{"compound": "Zn2SnSiP4", "space_group": "I-4", "method": "r2SCAN", "calculated density [g/cm³]": 4.026, "average nearest-neighbor distance [angstrom]": 2.323, "cell parameter a [angstrom]": 5.511, "cell parameter along the c axis [angstrom]": 10.90, "avg. 1NN shell distance (P site) [angstrom]": 2.265}
{"compound": "As2 Na2 Zr1", "space_group": "P-3m1", "method": "r2SCAN", "calculated density [g/cm³]": 4.157, "average nearest-neighbor distance [angstrom]": 2.782, "cell parameter a [angstrom]": 4.160, "cell parameter along the c axis [angstrom]": 7.650, "average distance from the Zr site to its 6 nearest neighbors [angstrom]": 2.812}